First-principles data

r2SCAN+rVV10 run on amorphous InGaZnO4 with 6.9 OH per nm², surface Ga atom (bonded to 3 O, and to N of the adsorbate; 1.0 Å below the adsorbate-free surface's top heavy atom) beside the adsorbed product of the step O-Ta(NMe2)4* + H2O → O-Ta(NMe2)3(OH)* + HNMe2 (earlier: Ta(NMe2)5 binds at O-H and loses NMe2 as HNMe2), coverage 0.86 per nm² (remark: one small patch, and a learned potential made the glass; the surface is metastable, as it has a lower form; the product may have lower forms) finished: shortest Ga–O bond = 1.84 Å, Ga-O bond length (max) = 1.90 Å, bond length between surface Ga and adsorbate N = 1.95 Å